Computed values

Q: What does ωB97M-V//ωB97X-D3(BJ) give for gaseous GeCl3(OH) (name: trichloro(hydroxy)germane)?
A: The E(cation, optimized) − E(cation, neutral geometry) is -0.76 eV and the energy of the optimised anion relative to the vertically formed anion is -1.48 eV.

Q: What does optB88-vdW//rev-vdW-DF2 give for the reaction SiCl3N(CH3)2* → N(CH3)2* + SiCl3* on Si-terminated NbSi2(10-12) (remark: the same calculation in rev-vdW-DF2 missed its lab check)?
A: The activation barrier relative to the adsorbed reactant is 1.22 eV and the transition-state energy referenced to the vapour-phase reactant is 0.39 eV.

Task: estimate the HISS result for the Os_Hf defect in m-hafnium oxide (total magnetization (μB): 1 for q = -3, 0 for q = -4, metastable minimum for q = -3) (remark: one charge is never the lowest (negative U)).
Answer: offset ΔQ of the potential energy curve minima for charge states -3 and -4 2.39 amu^½ Å and maximum atomic displacement between charge states -3 and -4 0.14 angstrom

Q: What does rev-vdW-DF2 give for the transfer of one iodine atom from adsorbed MoNI₃ to the Mo/N-terminated β-Mo₂N(001) surface to leave adsorbed MoNI₂ (remark: this method missed its lab check; the program warned about an electronic state)?
A: The activation barrier relative to the adsorbed reactant is 0.04 eV.

Q: What does HSE06 on r²SCAN geometries give for the Fd-3m germanium host with arsenic impurities at 3.12% occupancy of the Ge site (1.4×10²¹ cm⁻³) (periodic arrangement of neutral dopant atoms, undoped bulk r2SCAN cell dimensions, without spin-orbit coupling, E_CBM evaluated at L) (remark: this method missed its lab check)?
A: The shift of the absorption onset to higher energy on filling the rigid bands of the undoped host with as many electrons is 0.596 eV, the Drude effective mass of the dopant-free host with as many conduction electrons, modelled with rigid bands is 0.203 m_e and the ħω_p (unscreened, undoped host in the RBA, equal electron density) is 3.05 eV.

Task: estimate the PBE0-D3(BJ)//ωB97X-D3(BJ) result for gaseous ZnMe(OH) (name: hydroxo(methyl)zinc) (remark: not checked against measurements).
Answer: first vertical ionization energy 10.40 eV and ionization energy (adiabatic) 9.98 eV

Q: What does r2SCAN give for an In atom (bonded to 5 O at 2.05 to 2.23 Å) in amorphous In-Ga-Zn-O (In:Ga:Zn = 4:2:3) (quenched, defect-free, sample ID 4) (remark: such values missed their lab check, which had only other elements; a learned potential made the glass)?
A: The ¹¹⁵In nuclear quadrupole coupling constant (C_Q) is -277 MHz and the η (EFG) is 0.89.

Task: estimate the ωB97M-V/C-PCM//B3LYP-D4 result for the reaction of Si(NH₂)(OH)₂-NHSiH₃ (SiN cluster model) with liquid water to break the Si-N bond (in neat water with 3 additional explicit waters, associative route) (remark: this method missed its lab check).
Answer: G_rel of the product complex (25 °C, reference: infinitely separated reactants) -27.3 kJ mol⁻¹

Task: estimate the PBEsol on r²SCAN+rVV10 geometries result for anatase TiO₂ co-doped with 2 Zn and 4 Ta on Ti sites per 12 formula units (most stable configuration found, cell and ions fully relaxed, P1̄ symmetry, ideal anatase axes (a ≤ b)) (remark: this method missed its lab check).
Answer: a-axis high-frequency permittivity ε∞ 5.90, high-frequency dielectric constant along b 5.91 and ε∞ (E ∥ c) 5.39

Q: What does ωB97X-D3(BJ) give for the transition state of the gas-phase oxidative addition IrCl3 + SiH4 → IrH(SiH3)Cl3 (singlet path, step 2 of 2) (remark: spin-contaminated)?
A: The Si-H internuclear distance for the bond broken in going from reactants to products is 1.90 angstrom, the silicon-hydrogen bond order from Mayer analysis for the bond that the reaction breaks is 0.27, the Ir-Si bond distance (bond that forms during the reaction) is 2.36 angstrom, the Mayer bond index of the Ir-Si bond that the reaction creates is 0.85, the Ir-H bond distance (bond that forms during the reaction) is 1.60 angstrom and the Mayer bond index of the Ir-H bond that the reaction creates is 0.60.

Task: estimate the HSE06 result for the H_P defect in zinc-blende gallium phosphide (remark: a charge may not be stable).
Answer: ε(0/-) − Ev 1.58 eV, Ec − ε(0/-) 0.68 eV, ε(-/2-) − Ev 1.74 eV and Ec − ε(-/2-) 0.52 eV

Task: estimate the rev-vdW-DF2 result for H abstraction from CH₃OH* by Me-amd* yielding CH₃O* and HMe-amd* on the (101̄5) surface of ruthenium (HMe-amd: N,N'-dimethylacetamidine, Me-amd: N,N'-dimethylacetamidinate) (remark: this method missed its lab check; no saddle, as the path falls straight to the products).
Answer: forward barrier on the proposed reaction coordinate, measured from the reactants adsorbed apart from each other 0.36 eV

Task: estimate the r²SCAN-D4/SMD//B3LYP-D4 result for the aqueous cleavage of the Si-O bond of SiH3-OSiH3 (a cluster model of hydrogen silsesquioxane) by acid hydrolysis with H3O⁺ (1 M etchant, 3 more waters treated explicitly, associative channel) (remark: this method missed its lab check; the change with temperature is unreliable; probably too high, as the hydronium must stay beside the bond).
Answer: log10 of the reaction rate per bond in 1/s from the Eyring equation at 80 °C with 1 M etchant 0.9 and log10 of the reaction rate per bond in 1/s from the Eyring equation at 160 °C with 1 M etchant 1.6

Task: estimate the rev-vdW-DF2 result for the band of the antisymmetric Si-N stretch of N bonded to Hf and two Si (3 modes per cell) at the reacting site after the step HfCl4 → HfCl3* + Cl* on bare (0001) surface of β-Si₃N₄ (cell covering 1.5 square nanometres) (remark: such values missed their lab check in r2SCAN+rVV10; the product may have lower forms).
Answer: intensity-weighted band centre (harmonic) 932 cm^-1

Q: What does r2SCAN give for Si on Cd's site in zinc-blende CdS (F-43m)?
A: The shortest Si–S bond length, q = +2 is 2.17 angstrom and the off-center displacement of Si (charge state +2) is 0.01 angstrom.

Q: What does r²SCAN ΔSCF on r²SCAN+rVV10 geometries give for an O atom (in O4Ru; bonded to Ru) of reacted RuO4 (split into O3Ru (on Mo) and O (on Mo)) on p(2×1)-O/Mo(110) (0.5 ML, threefold hollow) (surface concentration Γ = 0.89 nm⁻²) (remark: its lab check passed, but had no case like this; other products may be lower)?
A: The EB(O 1s) (EF = 0, calibrated to one experimental line) is 529.41 eV.